Calculations on an O atom (bonded to 4 In at 2.19 to 2.34 Å) in non-crystalline In-Zn oxide of metal composition In:Zn = 2:1 (defect-free, quenched sample 6) with r2SCAN (remark: such values missed their lab check; a learned potential made the glass) yield a quadrupole coupling C_Q of ¹⁷O of 2.86 MHz and a field-gradient asymmetry η of 0.64. Calculations on an O atom (bonded to 3 Ga; 2.57 Å from the defect) at interstitial H (charge -1; as H on metal; nearest metals Ga at 1.5 Å, Zn at 2.1 Å, Ga at 2.7 Å, Zn at 2.9 Å and Ga at 3.1 Å) in non-crystalline Ga-Zn oxide of metal composition Ga:Zn = 1:1 with r2SCAN (remark: such values missed their lab check; a learned potential made the glass; usually not the lowest form at this charge) yield a quadrupole coupling C_Q of ¹⁷O of 5.46 MHz and a field-gradient asymmetry η of 0.47. With LAK on r²SCAN geometries, we obtain for an O atom (bonded to 4 Zn; 3.00 Å from the defect) at interstitial H (charge -1; as H on metal; nearest metals Zn at 1.7 Å, Zn at 1.7 Å, Zn at 2.9 Å, Zn at 3.1 Å and Zn at 3.2 Å) in amorphous In-Zn oxide (In:Zn = 1:5) (remark: such values missed their lab check; a learned potential made the glass; usually not the lowest form at this charge) a quadrupole coupling C_Q of ¹⁷O of 2.61 MHz. Calculations on an O atom (bonded to 2 In and 1 Ga; 3.20 Å from the defect) at interstitial H (charge +1; as a hydroxyl; nearest metals Ga at 2.2 Å, Ga at 2.4 Å, Ga at 2.7 Å, Ga at 2.7 Å and Ga at 2.8 Å) in non-crystalline In-Ga oxide of metal composition In:Ga = 1:2 with LAK on r²SCAN geometries (remark: such values missed their lab check; a learned potential made the glass; includes a lasting rearrangement of the glass) yield a quadrupole coupling C_Q of ¹⁷O of 4.63 MHz. With r2SCAN, we obtain for an O atom (bonded to 1 Ga and 3 Zn at 1.91 to 2.06 Å) in non-crystalline Ga-Zn oxide of metal composition Ga:Zn = 1:2 (defect-free, quenched sample 6) (remark: such values missed their lab check; a learned potential made the glass; the sign means little, as η is near 1) a quadrupole coupling C_Q of ¹⁷O of 1.61 MHz and a field-gradient asymmetry η of 0.97. Calculations on an O atom (bonded to 4 In at 2.11 to 2.25 Å) in non-crystalline In-Zn oxide of metal composition In:Zn = 5:1 (defect-free, quenched sample 7) with r2SCAN (remark: such values missed their lab check; a learned potential made the glass) yield a quadrupole coupling C_Q of ¹⁷O of 2.08 MHz and a field-gradient asymmetry η of 0.67. With r2SCAN, we obtain for an O atom (bonded to 2 In and 1 Ga; 2.46 Å from the defect) at interstitial H (charge +1; as a hydroxyl; nearest metals In at 2.5 Å, In at 2.6 Å, In at 2.8 Å, In at 2.9 Å and Ga at 3.1 Å) in amorphous In-Ga-Zn-O (In:Ga:Zn = 2:3:1) (remark: such values missed their lab check; a learned potential made the glass) a quadrupole coupling C_Q of ¹⁷O of 5.67 MHz and a field-gradient asymmetry η of 0.65. Calculations on an O atom (of a hydroxyl; neighbours In at 2.12 Å (which has 6 O), Ga at 2.17 Å (6 O), In at 2.52 Å (4 O); H at 0.972 Å; 0.97 Å from the defect) at interstitial H (charge -1; as a hydroxyl; nearest metals In at 2.5 Å, Ga at 2.7 Å, In at 2.8 Å, In at 2.8 Å and Ga at 2.9 Å) in non-crystalline In-Ga oxide of metal composition In:Ga = 2:1 with HSE06 on r²SCAN geometries (remark: such values missed their lab check; a learned potential made the glass; it may ionize in a larger cell; metals trap two of the electrons, and in HSE06 such forms are almost never as stable as charge +1; includes a lasting rearrangement of the glass) yield a quadrupole coupling C_Q of ¹⁷O of -6.31 MHz and a field-gradient asymmetry η of 0.18. Calculations on an O atom (bonded to 1 Ga and 2 Zn; 2.93 Å from the defect) at interstitial H (charge -1; as a hydroxyl; nearest metals In at 2.7 Å, Zn at 2.7 Å, Ga at 2.8 Å, Zn at 2.8 Å and Zn at 3.3 Å) in amorphous In-Ga-Zn oxide (In:Ga:Zn = 5:1:6) with r2SCAN (remark: such values missed their lab check; a learned potential made the glass; it may ionize in a larger cell; metals trap two of the electrons, and in HSE06 such forms are almost never as stable as charge +1) yield a quadrupole coupling C_Q of ¹⁷O of 5.22 MHz and a field-gradient asymmetry η of 0.78. With LAK on r²SCAN geometries, we obtain for an O atom (bonded to 2 In and 2 Zn; 3.84 Å from the defect) (the higher in coupling of 2 such) at an O vacancy holding two H (charge +2; as one H on metal and a hydroxyl; the missing O was bonded to 3 In; nearest metals In at 1.9 Å, In at 2.3 Å, In at 2.7 Å, Zn at 3.3 Å and Zn at 3.4 Å) in amorphous In-Zn oxide (In:Zn = 1:1) (remark: such values missed their lab check; a learned potential made the glass; includes a lasting rearrangement of the glass) a quadrupole coupling C_Q of ¹⁷O of 2.82 MHz. With HSE06 on r²SCAN geometries, we obtain for an O atom (bonded to 1 In and 2 Ga; 1.62 Å from the defect) at interstitial H (charge -1; as a hydroxyl; nearest metals Ga at 2.2 Å, Ga at 2.4 Å, In at 2.7 Å, In at 3.0 Å and Ga at 3.2 Å) in non-crystalline In-Ga oxide of metal composition In:Ga = 1:5 (remark: such values missed their lab check; a learned potential made the glass; metals trap two of the electrons, and in HSE06 such forms are almost never as stable as charge +1; includes a lasting rearrangement of the glass) a quadrupole coupling C_Q of ¹⁷O of 3.72 MHz. Calculations on an O atom (bonded to 2 Ga and 1 Zn; 3.16 Å from the defect) at an O vacancy holding one H (charge +1; as H on metal; the missing O was bonded to 3 Ga; nearest metals Ga at 1.7 Å, Ga at 2.1 Å, Ga at 3.0 Å, Ga at 3.0 Å and Zn at 3.1 Å) in amorphous Ga-Zn oxide (Ga:Zn = 2:1) with r2SCAN (remark: such values missed their lab check; a learned potential made the glass) yield a quadrupole coupling C_Q of ¹⁷O of -4.56 MHz and a field-gradient asymmetry η of 0.88.